DFT results

We ran r2SCAN+rVV10 on Hg2 S4 Sn1 Zn1 [P-42m] (remark: doubtful: it includes the strain energy of another functional's geometry) and found that its mixing enthalpy with respect to P-43m SnHg3S4 and P-43m SnZn3S4 is -7.295 meV atom⁻¹.